Simulation summary

Within rev-vdW-DF2, the Co(CO)4 adsorbate on the CoSi(100) slab with mixed Co–Si termination and a pre-existing Cl adlayer of 6.8 atoms/nm² (slab area 1.17 × 10⁻¹⁴ cm² per cell) (remark: the surface itself rearranges; the layer rearranges into a higher form than its reference, and a lower one may exist; a pose with a barely broken bond is lower; an adsorbed state may be short-lived; it may split as it lands) is found to have a shortest Co-Si distance (adsorbate Co, surface Si) of 2.37 Å, a minimum Co-Co bond length between adsorbate and surface of 2.60 Å, a shortest C-Co distance (adsorbate C, surface Co) of 1.82 Å, a shortest O-Si distance (adsorbate O, surface Si) of 1.79 Å, a longest cobalt-carbon bond length in the adsorbate of 2.07 Å and a longest carbon-oxygen bond length in the adsorbate of 1.26 Å.